DFT results

Calculations on an adatom of molybdenum on the C11b MoSi2(101) surface with silicon as the topmost layer (ideal cut, lowest-energy termination) with PBEsol + transition-state theory with r2SCAN vibrations (remark: the same calculation in r2SCAN missed its lab check on pure metals' adatoms; this ideal face wouldn't be stable in equilibrium) yield a log10 of the surface-defect hopping diffusivity in cm²/s at 300 °C, parallel to [010] of -10.5.